monoclinic zinc metastannate (#12) / MACE-MPA-0 (machine-learned potential) / formation energy from the elements -1.70 eV atom⁻¹
monoclinic AlGa<sub>5</sub>N<sub>6</sub> (#8) / SCAN (remark: doubtful: it includes the strain energy of another functional's geometry) / formation energy from the elements -0.74 eV atom⁻¹
trigonal ordered NbS<sub>0.5</sub>Se<sub>1.5</sub> (#164) / PBE+D3(BJ) / formation energy from the elements -0.92 eV atom⁻¹
rhombohedral Cd<sub>3</sub>Mn<sub>3</sub>B<sub>4</sub>O<sub>12</sub> (#146) / PBE+U / formation energy from the elements -2.25 eV atom⁻¹
V2WNb2C5 (R-3m) / GGA-PBEsol / formation energy from the elements -0.40 eV atom⁻¹
orthorhombic Ca<sub>3</sub>PbF<sub>8</sub> (#65) / GGA-PBE / formation energy from the elements -3.53 eV atom⁻¹
tetragonal ScY<sub>2</sub>O<sub>4</sub>Cl (#123) / SevenNet-0 (machine-learned potential) / formation energy from the elements -3.16 eV atom⁻¹
tetragonal La<sub>2</sub>Pd<sub>3</sub>IrSi<sub>4</sub> (#99) / GGA-PBE / formation energy from the elements -0.95 eV atom⁻¹
orthorhombic PbSrTi<sub>2</sub>O<sub>6</sub> (#38) / GGA-PBE / formation energy from the elements -2.74 eV atom⁻¹
hexagonal Mn<sub>4</sub>InAlC<sub>2</sub> (#187) / PET-OMat-S (machine-learned potential) / formation energy from the elements -0.14 eV atom⁻¹
tetragonal Sr<sub>2</sub>TiBiO<sub>6</sub> (#123) / MACE-MPA-0 (machine-learned potential) / formation energy from the elements -2.52 eV atom⁻¹
trigonal HfSi<sub>5</sub>C<sub>6</sub> (#156) / PET-OMat-S (machine-learned potential) / formation energy from the elements -0.15 eV atom⁻¹
monoclinic AgInCuSn (#6) / LDA (remark: doubtful: it includes the strain energy of another functional's geometry) / formation energy from the elements 0.10 eV atom⁻¹
monoclinic GaGe<sub>11</sub> (#8) / GGA-PBEsol / formation energy from the elements 0.15 eV atom⁻¹
orthorhombic CoZrH<sub>3</sub> (#63), FM / MS2 (remark: doubtful: it includes the strain energy of another functional's geometry) / formation energy from the elements -0.48 eV atom⁻¹
hexagonal Zr<sub>2</sub>TaNbN<sub>4</sub> (#187) / GGA-PBEsol / formation energy from the elements -1.69 eV atom⁻¹